DFT results

| Formula | Symmetry | Case | Functional | Result |
|---|---|---|---|---|
| Ca3TeO6 | P21/c | interstitial H | r2SCAN with HSE06 band edges | (+1/-1) CTL above the VBM 4.01 eV; (+1/-1) CTL below the CBM 1.45 eV |
| Si | - | substitutional antimony adjacent to substitutional antimony | HSE06 | (+2/+1) CTL above the VBM 0.88 eV; (+2/+1) CTL below the CBM 0.26 eV; (+1/0) CTL above the VBM 1.09 eV; (+1/0) CTL below the CBM 0.06 eV |
| Al4 O15 Sc2 Sr6 | C2, #5 | hydrogen interstitial | HSE06 | (+1/-1) CTL above the VBM 3.66 eV; (+1/-1) CTL below the CBM 2.11 eV |
| (112̄0) O6 Sb1 Sc1 Zn2 surface | R3, #146 | O termination above O and O and, on the other side, 2 O termination above O | r2SCAN | average surface energy of the two slab faces 1.50 J/m2; E − E_VBM of occupied surface states 0.48 eV; surface LUMO depth below the bulk conduction band minimum 0.41 eV; average isotropic surface stress (positive = tensile) 1.7 N/m |